DFT results

Formula; Space group; Case; Functional; Remark; Result
low-density a-InGaZnO₄ model with ρ = 5.53 g·cm⁻³; -; "O atom (bonded to 2 In and 2 Zn; 3.43 Å from the defect) at interstitial H (charge -1; as a hydroxyl; nearest metals Ga at 2.6 Å, Ga at 2.7 Å, Zn at 2.8 Å, In at 2.9 Å and In at 3.0 Å)"; HSE06 on r2SCAN geometries; "such values missed their lab check; a learned potential made the glass; metals trap two of the electrons, and in HSE06 such forms are almost never as stable as charge +1; includes a lasting rearrangement of the glass"; ¹⁷O C_Q 2.02 MHz
aqueous cleavage of the Ge-Ge bond of Ge(OGeH3)3-GeH3 (a cluster model of germanium under its native oxide) by water; -; 3 further explicit waters, in pure water, associative path; LC-ωPBE-D3(BJ)/SMD//B3LYP-D4; "this method missed its lab check; the change with temperature is unreliable; ωB97M-V's barriers for Ge and SiGe are far above those from measured etch rates"; "per-bond log10 TST rate (rate in s⁻¹) in water alone at T = 80 °C -13.5; per-bond log10 TST rate (rate in s⁻¹) in water alone at T = 160 °C -10.4"
monoclinic HfO₂; -; H-Si pair (Hᵢ–Si_Hf), charge -1; r2SCAN; such values missed their lab check; "defect-induced change in the 1s binding energy of one oxygen atom 3.7 Å from the center of the defect (initial-state model, relative to the perfect crystal) -0.35 eV; defect-induced change in the 1s binding energy of one oxygen atom 3.8 Å from the center of the defect (initial-state model, relative to the perfect crystal) -0.05 eV; defect-induced change in the 1s binding energy of one oxygen atom 4.3 Å from the center of the defect (initial-state model, relative to the perfect crystal) -0.49 eV"
bare Ru(0001); -; "reaction Ru(tmm)(CO)3 → Ru(tmm)(CO)3* (between the inhibitors; Ru(tmm)(CO)3 = tricarbonyl(trimethylenemethane)ruthenium) at a full inhibitor layer of acetylacetone (enol) (bound by Hacac → C5H7O2* + ½ H2; 2.5 per nm²), less one molecule per cell,, 1.57 nm² cell"; optB88-vdW//r2SCAN+rVV10; not checked against measurements; reaction energy to the adsorbed products, relative to the separated reactants -2.12 eV
the gas-phase reaction Rh(hfac)3 + H2 → RhH(hfac)2 + Hhfac; -; hfac: hexafluoroacetylacetonato; ωB97M(2)//PBE0-D3(BJ); not checked against measurements; heat of reaction at 298 K (ΔH, negative if exothermic) 80.1 kJ/mol
α-cristobalite SiO2(101) with 4.9 single silanols per nm²; -; "C atom (in a molecule with no bond to the surface; bonded to N and 2 C; C-N 1.36 Å, C-C 1.40 to 1.41 Å) of intact adsorbed benzotriazole, coverage 0.61 per nm²"; r2SCAN+rVV10; -; Δz above the uppermost heavy atom of the adsorbate-free surface 1.9 angstrom
vacancy-compensated Mg-doped Pca2₁ HfO₂, Mg on 3.12% of cation sites and vacancies on 1.56% of O sites; -; (111) film at 0% biaxial strain, one quasi-random Hf31MgO63 cell, single domain, axis 1 the long one and 3 along the polarization as counted from fluorite; r2SCAN+rVV10; not checked against measurements; out-of-plane d33,f of a substrate-clamped film -1.56 pm/V
amorphous oxide of In and Ga in the atomic ratio 1:1; -; "O atom (of a hydroxyl; neighbours Ga at 1.89 Å (which has 4 O), In at 2.30 Å (6 O), In at 2.46 Å (5 O); H at 0.980 Å; 0.98 Å from the defect) at interstitial H (charge -1; as a hydroxyl; nearest metals Ga at 2.4 Å, In at 2.6 Å, In at 2.7 Å, Ga at 2.8 Å and Ga at 2.9 Å)"; LAK ΔSCF on r2SCAN geometries; "a learned potential made the glass; the structure isn't a minimum in HSE06; metals trap two of the electrons, and in HSE06 such forms are almost never as stable as charge +1; includes a lasting rearrangement of the glass; without the cell's charged background, about 0.2 eV higher per unit of positive charge"; ΔBE(O 1s) relative to the O mean in the defect-free film 2.34 eV
B-O₅Ta₂; -; Pb atom occupying a Ta lattice site; HSE06; not checked against measurements; spectral width of the emission at room temperature (e⁻ capture, initial q = 0) 0.74 eV
product complex of the gas-phase reaction Al(CH3)3 + Si(OH)3(Si(OH)3) → Al(Si(OH)3)(CH3)2 + Si(OH)3(CH3); -; "singlet; second reactant: a molecular model of an oxygen vacancy, which is an Si-Si bond; surface modeled: silica"; r2SCAN-D4//ωB97X-D3(BJ); not checked against measurements; ΔH_298 with respect to the isolated reactants -145.5 kJ/mol
periclase (MgO); -; Ce atom occupying a Mg lattice site, charge +2, no free-carrier scattering, 1e20 defects/cm³; PBEsol (partly with r2SCAN force constants) + T-matrix and Boltzmann transport; "the same calculation in r2SCAN missed its lab check on dopants that give free carriers; the defect's scattering is probably a little low"; "mean phonon relaxation rate due to defect scattering at 2 THz 3.4 ns⁻¹; mean phonon relaxation rate due to defect scattering at 3 THz 42 ns⁻¹; mean phonon relaxation rate due to defect scattering at 4 THz 410 ns⁻¹; mean phonon relaxation rate due to defect scattering at 6 THz 110 ns⁻¹; mean phonon relaxation rate due to defect scattering at 8 THz 140 ns⁻¹; mean phonon relaxation rate due to defect scattering at 12 THz 240 ns⁻¹"
a-Si₃N₄ slab terminated by NH₂ (4.3 nm⁻²) and NH (4.3 nm⁻²); -; full inhibitor layer of phenol (bound by phenol → C6H5O* + H*, opening a bond of the surface), 1.16 nm² cell, 1.7 molecules per nm²; ωB97M-V//r2SCAN+rVV10; "r2SCAN+rVV10 missed its lab check on layers' densities and losses; one patch of a glass that a learned potential made; sensitive to the site; the slab has a lower form"; "average reaction energy per molecule -1.90 eV; reaction energy for refilling the vacancy left by the most weakly bound molecule -1.88 eV"
antipolar orthorhombic (Pbca) Hf0.5Zr0.5O2 with Ba on 9.38% of the cation sites and compensating vacancies on 4.69% of the O sites; -; stress-free, one quasi-random Zr15Hf14Ba3O61 cell; r2SCAN+rVV10; not checked against measurements; "pseudocubic short-axis length 5.069 angstrom; intermediate pseudocubic lattice parameter 5.146 angstrom; longest pseudocubic lattice constant 5.286 angstrom"
Pca2_1 Hf₀.₅Zr₀.₅O₂ (111) slab in vacuum (5 cation layers); -; polar axis c, Hf and Zr in alternate planes, 1×2 cell, with 1 × (O²⁻ added on the positive face and O²⁻ taken off on the negative face) per 91 Å² cell; r2SCAN+rVV10; not checked against measurements; "mean cation q_Bader (cation layer 1 from the +P face) 2.63 e; mean cation q_Bader (cation layer 2 from the +P face) 2.66 e; mean cation q_Bader (cation layer 3 from the +P face) 2.67 e; mean cation q_Bader (cation layer 4 from the +P face) 2.68 e; mean cation q_Bader (cation layer 5 from the +P face) 2.64 e"
bare bixbyite In2O3(111); -; reaction In* + 3 HCl(g) + N2H4(g) → In vacancy holding 3 H + InCl3(N2H4)(g) at a top In atom (originally bonded to 5 O), 1.78 nm² cell; ωB97M-V//r2SCAN+rVV10; "not checked against measurements; the last uptake includes an O atom's return to its site"; overall ΔE per removed atom -2.67 eV
ScF3(100) at its fivefold site; -; reaction Sc(OCH3)3* → Sc vacancy + Sc(OCH3)3(g) at a top Sc atom (originally bonded to 5 F), 1.62 nm² cell; RPBE//r2SCAN+rVV10; "not checked against measurements; a state may be metastable; the vacancy's form may be peculiar to r2SCAN+rVV10"; desorption energy of the etching product 3.39 eV
TeF(OH)₃(H₂O) + HF = TeF₂(OH)₂ + 2 H₂O (aqueous); -; -; LC-ωPBE-D3(BJ)/SMD//B3LYP-D4 with no outer waters; not checked against measurements, and ωB97M-V/SMD's mean absolute error on binding constants is 8.1 log units; log_10 K (25 °C) 9.0
aqueous-phase [Ca(C₃H₂O₄)(H₂O)₇]; -; "square antiprismatic, singlet, ligand bound by 1 carboxyl O; ligand, in any protonation state: malonate"; B3LYP-D4/C-PCM with no outer waters; -; "internuclear distance between the most positively charged H and the O bonded to it 0.970 angstrom; vibrational zero-point energy 580.2 kJ/mol; calcium coordination number (CN) 8"
an isolated pair of neutral K and Ge atoms; -; lowest electronic state found, relative to the separate atoms; scalar-relativistic MP2; not checked against measurements; "E_int at R = 1.8 Å 5.444 eV; E_int at R = 2 Å 2.750 eV; E_int at R = 2.2 Å 0.776 eV; E_int at R = 2.4 Å -0.435 eV; E_int at R = 2.6 Å -1.087 eV"
wurtzite-type GaN with erbium substituted on 25% of the cation sites; -; stress-free, one quasi-random Ga36Er12N48 cell, lowest unconstrained path found for polarization reversal in 48 formula units; r2SCAN+rVV10; not checked against measurements; polarization switching barrier 95.8 meV per formula unit
gas-phase reaction [BMe2(SMe)]2 → 2 BMe2(SMe); -; -; ωB97M-V//PBE0-D3(BJ); not checked against measurements; "298 K dissociation enthalpy 34.9 kJ/mol; free energy change ΔG for the reaction at 298 K, 1 bar -33 kJ/mol; free energy change ΔG for the reaction at 500 K, 1 bar -77 kJ/mol; free energy change ΔG for the reaction at 700 K, 1 bar -119 kJ/mol"
an O vacancy with added NH near the interface of amorphous SiO2 on amorphous InGaZnO4 (model 2); -; 2.3 Å into the amorphous InGaZnO4 from interface 1; r2SCAN; "one site in one model; the defect moves or rebonds away from this site; an unsure charge correction; a lower structure may be missing; the passivant doesn't stay bonded at the defect; includes a wider rearrangement of the stack; not checked against measurements"; "binding energy (positive if bound) relative to a free NH radical, charge +2 before and after 1.87 eV; binding energy with respect to a gas-phase NH radical (positive when bound) for E_F at the valence band edge of amorphous InGaZnO₄ 2.61 eV"
Si₂N₂O in the amorphous state; -; one H2 molecule, at one cell's bottleneck, in a ring of 6 Si, 2 N and 4 O atoms, centred 1.97 Å from the nearest atom of the undisturbed glass, closest contact H to O 2.13 Å; transition-state theory on r2SCAN+rVV10; "not checked against measurements; a learned potential made the glass; uncertain by an order of magnitude or more; a real film may be far more permeable"; "log_10 of the 25 °C dilute-gas permeability through that cell, expressed in mol s⁻¹ m⁻¹ Pa⁻¹ -33.7; log_10 of the 200 °C dilute-gas permeability through that cell, expressed in mol s⁻¹ m⁻¹ Pa⁻¹ -26.2; log_10 of the 400 °C dilute-gas permeability through that cell, expressed in mol s⁻¹ m⁻¹ Pa⁻¹ -22.5; log_10 of the 900 °C dilute-gas permeability through that cell, expressed in mol s⁻¹ m⁻¹ Pa⁻¹ -18.6"
AlRu; #221; Mg atom occupying an Al lattice site; r2SCAN; -; "net Bader charge of magnesium 1.60 e; atomic magnetic moment of magnesium 0.0 Bohr magnetons; trace of the relaxation volume tensor 2.9 Å^3; shortest magnesium-ruthenium distance 2.63 angstrom; shortest magnesium-aluminum distance 2.97 angstrom"
amorphous In-Ga-Zn oxide (In:Ga:Zn = 4:2:3); -; "In atom (neighbours O at 2.10, 2.11, 2.18, 2.21 and 2.32 Å; nearest metal In at 3.09 Å; 2.02 Å from the defect) at an O vacancy (charge +1; the missing O was bonded to 2 In and 1 Ga; nearest metals Ga at 1.7 Å, In at 2.0 Å, In at 2.1 Å, In at 3.1 Å and Ga at 3.2 Å)"; r2SCAN; "not checked against measurements; a learned potential made the glass; this method's Ga and In couplings were 30 to 70% too small in two measured radicals; the isotropic part lacks core polarization; this form is never the stable one in HSE06"; "isotropic hyperfine constant A_iso of ¹¹⁵In 624 MHz; principal value of A(¹¹⁵In) with the smallest magnitude 591 MHz; ¹¹⁵In hyperfine coupling tensor principal component (intermediate in magnitude) 594 MHz; largest-magnitude principal value of the ¹¹⁵In hyperfine tensor 687 MHz"
gas-phase reaction AlEt2 → AlEt + Et; -; -; r2SCAN-D4//PBE0-D3(BJ); not checked against measurements; bond strength as the dissociation enthalpy at T = 298 K 175.0 kJ/mol
GaPd₂Sc; #225; r2SCAN structure; r2SCAN with spin–orbit coupling; the lattice has imaginary phonons at 295 K in one or more functionals; ⟨v_F⟩ 6.80 ×10⁵ m/s
polar orthorhombic O₂Zr; -; In atom occupying a Zr lattice site; r2SCAN; -; "number of unpaired spins in charge state +1 0.0; number of unpaired spins in charge state 0 1; number of unpaired spins in charge state -1 0.0"
elementary step TiF* → Ti* + F* on the Si-terminated (111) surface of C54-TiSi₂; -; -; rev-vdW-DF2; this method missed its lab check; forward activation barrier from the adsorbed reactant 1.03 eV
reactant-side complex (gas-phase ligand exchange, Rh(CH₂CHCH₂)₃ + AlH₃ → RhH(CH₂CHCH₂)₂ + AlH₂(CH₂CHCH₂)); -; singlet; r2SCAN-D4//ωB97X-D3(BJ); not checked against measurements; ΔH_298 with respect to the isolated reactants -61.5 kJ/mol
one Rh atom on a free-standing InSe monolayer missing one Se atom from its upper face; -; -; r2SCAN+rVV10; this method missed its lab check; "maximum binding energy over all sites, relative to the free atom (positive = bound) 6.20 eV; saddle-point energy for passing through, measured from the free-atom limit -2.94 eV; most favorable site energy measured from bulk rhodium -0.42 eV; energy of the penetration transition state referenced to bulk Rh 2.84 eV; energy relative to an adatom on the pristine sheet at its deepest site -2.78 eV; energy change from an adatom on the pristine sheet to the transition state for crossing the sheet 0.48 eV"
amorphous In-Ga-Zn oxide (In:Ga:Zn = 3:1:1); -; "In atom (neighbours O at 2.07, 2.10, 2.14, 2.18, 2.19 and 2.29 Å; nearest metal Ga at 3.06 Å), defect-free, quenched sample 1"; r2SCAN; "not checked against measurements; a learned potential made the glass"; initial-state chemical shift of the In 1s binding energy from its mean in the defect-free film -0.40 eV